Simulation summary

| Crystal | Symmetry | System | Method | Remark | Result |
|---|---|---|---|---|---|
| S-adsorbed RuAl(110) (θ = 1.0 S/nm², initially adsorbate-free surface) | - | 1.00 nm² cell | RPBE//r²SCAN+rVV10 | r2SCAN+rVV10 missed its lab check on level shifts; r2SCAN+rVV10's magnetism here may be an artefact | work function 4.71 eV; change in work function from the unmodified surface 0.12 eV |
| adlayer of NiCp on Ni/Si-terminated NiSi(111) | - | 1.54 nm² cell | rev-vdW-DF2 | a forced packing, past saturation | work function (5.2 per nm²) 4.71 eV; mean Bader charge per adsorbate (5.2 per nm²) -0.19 e |
| I-adsorbed NiAl(110) (θ = 4.3 I/nm², initially adsorbate-free surface) | - | 0.92 nm² cell | RPBE//r²SCAN+rVV10 | r2SCAN+rVV10 missed its lab check on level shifts | work function 3.91 eV; change in work function from the unmodified surface -0.71 eV |
| atomic H adlayer on Co/Si-terminated CoSi(100) | - | 1.17 nm² cell | rev-vdW-DF2 | the surface itself rearranges | work function (23.9 per nm²) 4.37 eV; mean Bader charge per adsorbate (23.9 per nm²) -0.37 e |
| bare Ru(0001) slab | - | inhibitor layer of phenol (bound by phenol → C6H5O* + ½ H2), 1.57 nm² cell, 0.6 molecules per nm² | r²SCAN+rVV10 | - | work function 4.63 eV |
| layer of OH adsorbed on the silicon/titanium-terminated (131) face of TiSi2 in the C54 structure (indexed with a < b < c) | - | 1.11 nm² cell | rev-vdW-DF2 | the surface itself rearranges; at best metastable in rev-vdW-DF2 | work function (13.6 per nm²) 4.00 eV; mean Bader charge per adsorbate (13.6 per nm²) -0.75 e; work function (14.5 per nm²) 3.55 eV; mean Bader charge per adsorbate (14.5 per nm²) -0.79 e; work function (15.4 per nm²) 3.95 eV; mean Bader charge per adsorbate (15.4 per nm²) -0.77 e |
| pseudomorphic W on Pd(111) | - | 2 monolayers | r²SCAN+rVV10 | the slab's magnetism may be an artefact | work function 5.42 eV; shortest distance from the first layer to substrate Pd 2.71 Å; Bader charge per atom of the first layer 0.33 e; magnitude of the top layer's Hirshfeld spin moment per atom 0.01 μB; top layer's d-band centre relative to the Fermi level 0.20 eV |
| W(110) slab, initially bare, with Cl surface coverage of 1.2 atoms per square nanometre | - | 0.85 nm² cell | rev-vdW-DF2//r²SCAN+rVV10 | r2SCAN+rVV10 missed its lab check on level shifts | work function 4.84 eV; change in work function from the unmodified surface -0.16 eV |
| copper | Fm-3m | free-standing (111) slab, 1.24 nm thick,, 6 atomic layers, with 9 H atoms/nm² adsorbed in an ordered layer on the top face | DFT (r2SCAN) | this method missed its lab check on elements' work functions | work function (mean of the top and bottom faces) 4.84 eV |
| molybdenum disilicide | I4/mmm | free-standing (101) slab, 0.59 nm thick,, 6 atomic layers, both faces Si-terminated and cut 0.99 Å above the next Mo layer, with 7.4 Cl atoms/nm² adsorbed in an ordered layer on the top face | PBEsol on rescaled r²SCAN geometries | this method missed its lab check on elements' work functions | work function (mean of the top and bottom faces) 4.69 eV |
| Ag | Fm-3m | free-standing 0.95 nm thick (111) film, 4 atomic layers | RPBE on rescaled r²SCAN geometries | this method missed its lab check on elements' work functions | work function 4.27 eV |
| acac-covered Al3Sc(111) with Al/Sc termination | - | 2.03 nm² cell, acac: acetylacetonate | rev-vdW-DF2 | - | work function (2.0 per nm²) 3.30 eV; mean Bader charge per adsorbate (2.0 per nm²) -2.06 e; work function (2.5 per nm²) 3.25 eV; mean Bader charge per adsorbate (2.5 per nm²) -2.12 e; work function (3.0 per nm²) 2.82 eV; mean Bader charge per adsorbate (3.0 per nm²) -1.66 e |
| Au | Fm-3m | free-standing 0.77 nm diameter [111] nanowire, 19 atoms per repeat | PBEsol on rescaled r²SCAN geometries | this method missed its lab check on elements' work functions; partly reconstructed from the ideal cut | work function 5.14 eV |
| adlayer of RuCp on Ru/Si-terminated CsCl-type RuSi(110) | - | 0.97 nm² cell | rev-vdW-DF2 | - | work function (1.0 per nm²) 4.22 eV; mean Bader charge per adsorbate (1.0 per nm²) -0.09 e; work function (3.1 per nm²) 3.53 eV; mean Bader charge per adsorbate (3.1 per nm²) -0.12 e; work function (4.1 per nm²) 3.56 eV; mean Bader charge per adsorbate (4.1 per nm²) -0.18 e |
| an adlayer of CO on Mo(321) | - | 1.11 nm² cell | rev-vdW-DF2 | - | work function (0.9 per nm²) 4.61 eV; mean Bader charge per adsorbate (0.9 per nm²) -1.12 e; work function (5.4 per nm²) 5.45 eV; mean Bader charge per adsorbate (5.4 per nm²) -1.11 e; work function (7.2 per nm²) 5.71 eV; mean Bader charge per adsorbate (7.2 per nm²) -0.92 e |
| Ir(111) slab, initially bare, with S surface coverage of 3.9 atoms per square nanometre | - | 0.76 nm² cell | RPBE//r²SCAN+rVV10 | r2SCAN+rVV10 missed its lab check on level shifts | work function 4.96 eV; change in work function from the unmodified surface -0.40 eV |